DFT results

compound  space group  theory  result
La2RuAuIn  P21/m  DFT-r2SCAN  zz component of the Ru electric-field-gradient tensor in its principal axis system -17.5 ×10²¹ V/m²; ηQ(Ru) 0.19; absolute value of eQV_zz/h at the ruthenium nucleus 194 MHz; highest NQR transition frequency for Ru 57.9 MHz; zz component of the In electric-field-gradient tensor in its principal axis system -18.8 ×10²¹ V/m²; ηQ(In) 0.04
ThCr2Si2-type Co₂LaP₂  I4/mmm, tetragonal  DFT-r2SCAN  zz component of the La electric-field-gradient tensor in its principal axis system -2.70 ×10²¹ V/m²; ηQ(La) 0.00; absolute value of eQV_zz/h at the lanthanum nucleus 13.5 MHz; highest NQR transition frequency for La 2.89 MHz; zz component of the Co electric-field-gradient tensor in its principal axis system -1.35 ×10²¹ V/m²; ηQ(Co) 0.00
Y4Pd2In5  P2/m  DFT-r2SCAN  zz component of the Pd electric-field-gradient tensor in its principal axis system 13.7 ×10²¹ V/m²; ηQ(Pd) 0.10; absolute value of eQV_zz/h at the palladium nucleus 219 MHz; highest NQR transition frequency for Pd 65.7 MHz
monoclinic Mg₂Sr₁₁Si₁₀  C2/m, monoclinic  DFT-r2SCAN  zz component of the Mg electric-field-gradient tensor in its principal axis system 0.62 ×10²¹ V/m²; ηQ(Mg) 0.15; absolute value of eQV_zz/h at the magnesium nucleus 3.01 MHz; highest NQR transition frequency for Mg 0.898 MHz
trigonal ZrGaKBr₆  P3̄1c, trigonal  r2SCAN+rVV10  zz component of the K electric-field-gradient tensor in its principal axis system 0.24 ×10²¹ V/m²; ηQ(K) 0.00; absolute value of eQV_zz/h at the potassium nucleus 0.350 MHz; highest NQR transition frequency for K 0.175 MHz; zz component of the Ga electric-field-gradient tensor in its principal axis system 0.73 ×10²¹ V/m²; ηQ(Ga) 0.00
cubic Pb₃P₂S₈  P2₁3, cubic  r2SCAN+rVV10  zz component of the Pb electric-field-gradient tensor in its principal axis system -11.7 ×10²¹ V/m²; ηQ(Pb) 0.75
hexagonal K₃Rb₃Te₄S₂  P6̄2m, hexagonal  r2SCAN+rVV10  zz component of the Rb electric-field-gradient tensor in its principal axis system -1.57 ×10²¹ V/m²; ηQ(Rb) 0.25; absolute value of eQV_zz/h at the rubidium nucleus 5.07 MHz; highest NQR transition frequency for Rb 2.56 MHz; zz component of the K electric-field-gradient tensor in its principal axis system -0.40 ×10²¹ V/m²; ηQ(K) 0.34
tetragonal SnCaSr₂O  P4/mmm, tetragonal  r2SCAN+rVV10  zz component of the Sr electric-field-gradient tensor in its principal axis system -5.91 ×10²¹ V/m²; ηQ(Sr) 0.00; absolute value of eQV_zz/h at the strontium nucleus 43.6 MHz; highest NQR transition frequency for Sr 7.27 MHz; zz component of the Ca electric-field-gradient tensor in its principal axis system -3.71 ×10²¹ V/m²; ηQ(Ca) 0.00